Calculated properties

| Crystal | System | Theory | Remark | Bader charge of O (ground state) [e] | Bader charge of O (with the core hole, counting its charge) [e] | Adsorbate's gain of Bader electrons with the core hole (which overstates the charge transfer) |
|---|---|---|---|---|---|---|
| amorphous HfO₂ bearing 6.7 fluorine atoms per square nanometer | O atom (bonded to H and C, and to Hf of the surface; donating an H bond to O) of intact adsorbed hexafluoroacetylacetone (enol), adsorbed at a surface density of 0.84 × 10¹⁴ per cm² | r²SCAN on r²SCAN+rVV10 geometries | one small patch, and a learned potential made the glass; the surface is metastable, as it has a lower form; a bond of the surface opens | -1.24 | -0.76 | 0.20 |